Computed values

Formula; Symmetry; Method; Volume [Å³/atom]
orthorhombic Bi3Ca2Tl3; Pmmm, orthorhombic; r2SCAN+rVV10; 29